A Si atom (bonded to 1 H at 1.70 Å and 4 Si at 2.33 to 2.54 Å; bonded to the added H; 6.8 Å into the Si from the interface) at interstitial H (charge -1; 8.2 Å into the Si from the interface) in a stack of SiO2/Si(110) interface was studied in HSE06 ΔSCF (remark: atoms' shifts narrowly missed their lab check; one small model of the interface; the frozen core made Si's shifts 12% too large in test molecules), where its E_B(Si 2p, with defect) − E_B(Si 2p, same atom without defect) equals -0.48 eV.